Formula  Symmetry  System  Functional  Remark  Result  experimental value
Cd<sub>3</sub>SeS<sub>2</sub>  Imm2  As dopant on a S site (AsS), 1 in every 10 substituted  MACE-MPA-0+D3(BJ) (machine-learned potential)  -  substitution energy 1.69 eV  -
Zr<sub>3</sub>N<sub>4</sub>  I4<sub>1</sub>/amd  -  GGA-PBEsol  -  calculated widest gap near the Fermi level 0.484 eV; calculated gap between filled and empty levels 0.484 eV  Zr3N4 (cubic (c-Zr3N4), I-43d): band gap 1.6 eV
Mg3SSe2  P-3m1  (10-10) surface, 13.1 Å film  LAK  -  ionization potential 4.70 eV  -
ordered In<sub>2.5</sub>Ga<sub>0.5</sub>N<sub>2</sub>As  P31m  Se dopant on an As site (SeAs), 1 in every 6 substituted  rSCAN  doubtful: it includes the strain energy of another functional's geometry  substitution energy -0.69 eV  -
TiZrHfN<sub>3</sub>  P3m1  neutral Zr-on-Hf antisite (ZrHf), 24 atoms per supercell  GGA-PBEsol  -  density of states within about 0.4 eV of the Fermi level 0.337 states/eV per atom  -
Ag<sub>3</sub>Li  P6<sub>3</sub>/mmc  Zn dopant on a Li site (ZnLi), 16.7% Zn doping, +3% biaxial strain in the (0001) plane  r2SCAN+SOC  doubtful  density of states within about 0.4 eV of the Fermi level 0.239 states/eV per atom  -
Zn<sub>5</sub>MgS<sub>6</sub>  Cm  neutral S vacancy defect (VS) (site 4 of 6), 36 atoms per supercell  B3LYP  -  calculated widest gap near the Fermi level 3.667 eV; calculated gap between filled and empty levels 3.667 eV  -
MoCo2B4  Immm  (001) surface, 6.2 Å film  GGA-PBEsol  -  work function 5.16 eV  -
Ag<sub>3</sub>Ni  P4/mmm  -  GGA-PBEsol  -  volume 15.0 Å³ per atom  -
CrSiTe<sub>3</sub>  R-3  2D sheet, 3 monolayers  HSE  -  largest spin moment on one atom 3.485 μB  -
Y3InN4  R-3m  -  GGA-PBE  -  lattice constant a 3.457 Å; lattice constant c 33.14 Å; density 6.355 g/cm³; mean distance to the nearest neighbour 2.420 Å; mean distance from In to its 6 nearest neighbours 2.406 Å  -
ZnMg<sub>2</sub>O<sub>3</sub>  P-3m1  P dopant on an O site (PO) (next to 6 Mg), 1 in every 27 substituted  GGA-PBE  -  lattice constant a 3.077 Å; lattice constant c 7.453 Å; mean distance from the doped site to its 6 nearest neighbours 2.355 Å; change in volume per atom 3.922 %  -